DFT (r2SCAN) predicts that Sc3InO in Pm-3m has a ratio of the second-greatest to the greatest of the three principal plasma energies of 1, a share of sunlight that a flat surface absorbs of 49 %, a transmittance of daylight through a film 10 nm thick of 21 %, a plasmonic quality −ε1/ε2 at 633 nm of 0.00, a reflectance at 633 nm of 46 % and a contrast of the reflectance between polarisations at 633 nm of 0 points.

DFT (r2SCAN) predicts that BaBi2O5 in Cmcm (remark: only rough, in a semimetal) has a ratio of the second-greatest to the greatest of the three principal plasma energies of 0.45.

DFT (r2SCAN) gives Ti4MoSe4 in I4/m a ratio of the second-greatest to the greatest of the three principal plasma energies of 0.90, a share of sunlight that a flat surface absorbs of 47 %, a transmittance of daylight through a film 10 nm thick of 28 %, a plasmonic quality −ε1/ε2 at 633 nm of 0.00, a reflectance at 633 nm of 52 % and a contrast of the reflectance between polarisations at 633 nm of 6 points.

DFT (r2SCAN) predicts that Pd3Zn5 in P4/mmm has a ratio of the second-greatest to the greatest of the three principal plasma energies of 1, a share of sunlight that a flat surface absorbs of 26 %, a transmittance of daylight through a film 10 nm thick of 31 %, a plasmonic quality −ε1/ε2 at 532 nm of 0.87, a reflectance at 532 nm of 67 % and a contrast of the reflectance between polarisations at 532 nm of 3 points.